Calculated properties

1. WMo5 in C2/m, No. 12: r2SCAN cell parameter a 9.457 Å, b 4.461 Å, c 5.467 Å, crystal density 11.71 g/cm^3, average nearest-neighbor distance 2.728 Å, conventional-cell β 125.3 °
2. LiRuF6 in P312, No. 149: DD-PBE0 computed band-gap energy 6.03 eV